Calculated properties

formula, symmetry, functional, result
V2O5, "P-1, no. 2", DFT-r2SCAN, C24 -9.2 GPa; C25 3.1 GPa; C26 -18.6 GPa; C34 -6.3 GPa; C35 -10.3 GPa; C36 -18.0 GPa
Y3Rh7P2, "Cmmm, no. 65", DFT-r2SCAN, C44 49.8 GPa; C55 89.7 GPa; C66 58.6 GPa
SrHfGe2O7, C2, DFT-r2SCAN, C11 239 GPa; C12 76.5 GPa; C13 99.2 GPa; C22 157 GPa; C23 108 GPa; C33 196 GPa
Cu2HgSnS4, Pmn21, DFT-r2SCAN, C11 105 GPa; C12 56.2 GPa; C13 44.7 GPa; C22 103 GPa; C23 45.3 GPa; C33 131 GPa
CsDySiS4, "P212121, no. 19", r²SCAN+rVV10, C11 57.9 GPa; C12 16.4 GPa; C13 11.1 GPa; C22 75.7 GPa; C23 11.7 GPa; C33 51.5 GPa
La2AuInTe5, "Cmc21, no. 36", r²SCAN+rVV10, C11 92.0 GPa; C12 38.8 GPa; C13 34.2 GPa; C22 72.6 GPa; C23 29.8 GPa; C33 76.7 GPa
CuAuF4, P-1, DFT-r2SCAN, C11 47.0 GPa; C12 15.2 GPa; C13 35.8 GPa; C22 51.5 GPa; C23 41.0 GPa; C33 150 GPa
Ti4W2Al3C3, "C2/c, no. 15", DFT-r2SCAN, C46 0.0 GPa
PdV2Se4S2, "C2/m, no. 12", r²SCAN+rVV10, C44 17.7 GPa; C55 17.2 GPa; C66 12.1 GPa; C15 1.3 GPa; C25 5.0 GPa; C35 22.1 GPa
LaRh3C, Pm-3m, DFT-r2SCAN, C11 263 GPa; C12 157 GPa; C44 56.3 GPa
HoCoC, "P42/mmc, no. 131", DFT-r2SCAN, C11 349 GPa; C12 42.9 GPa; C13 70.7 GPa; C33 219 GPa; C44 52.1 GPa; C66 37.9 GPa
Y2AlTe, "Cmcm, no. 63", r²SCAN+rVV10, C44 31.4 GPa; C55 76.3 GPa; C66 34.7 GPa
Ba2ZnGa7, "P-4m2, no. 115", DFT-r2SCAN, C11 91.0 GPa; C12 30.1 GPa; C13 38.3 GPa; C33 91.5 GPa; C44 38.3 GPa; C66 38.1 GPa
CsNa2CuO2, "I4/mmm, no. 139", DFT-r2SCAN, C11 66.4 GPa; C12 26.9 GPa; C13 32.8 GPa; C33 56.2 GPa; C44 1.6 GPa; C66 34.2 GPa
La4Pt3Si, "Pmm2, no. 25", DFT-r2SCAN, C44 27.1 GPa; C55 10.1 GPa; C66 31.7 GPa
Sc4Zn, "I4/mmm, no. 139", DFT-r2SCAN, C11 110 GPa; C12 24.4 GPa; C13 53.3 GPa; C33 85.1 GPa; C44 59.1 GPa; C66 33.4 GPa
Zr6CoPd, "I4/mmm, no. 139", DFT-r2SCAN, C11 163 GPa; C12 89.1 GPa; C13 89.3 GPa; C33 132 GPa; C44 65.4 GPa; C66 59.0 GPa
YRhB4, "Pbam, no. 55", DFT-r2SCAN, C44 118 GPa; C55 130 GPa; C66 208 GPa
La4SbSe3, "I4/mmm, no. 139", r²SCAN+rVV10, C11 171 GPa; C12 17.9 GPa; C13 18.0 GPa; C33 178 GPa; C44 20.5 GPa; C66 20.5 GPa
Ca5GaAl4Si5, P-6m2, DFT-r2SCAN, C11 149 GPa; C12 57.1 GPa; C13 26.0 GPa; C33 66.9 GPa; C44 40.7 GPa
Ba2Rh2Si, "C2/c, no. 15", DFT-r2SCAN, C11 48.6 GPa; C12 31.6 GPa; C13 34.5 GPa; C22 71.8 GPa; C23 40.2 GPa; C33 97.6 GPa
AgSbP2S6, P-1, r²SCAN+rVV10, C45 1.3 GPa; C46 -2.2 GPa; C56 9.3 GPa
ordered BaHf0.5Ti0.5O3, "Fm-3m, no. 225", DFT-r2SCAN, C11 323 GPa; C12 103 GPa; C44 113 GPa
Y3Si5, "Fdd2, no. 43", DFT-r2SCAN, C44 67.0 GPa; C55 66.2 GPa; C66 41.1 GPa